First-principles data

We ran HSE on ordered Si0.5Ge0.5O2 in #17 (4/4 superlattice) and found that its calculated bandgap energy is 6.1 eV.
When FeIr4ZnGa2 in #123 is calculated with GGA-PBEsol, the calculated bandgap energy is 0.0 eV.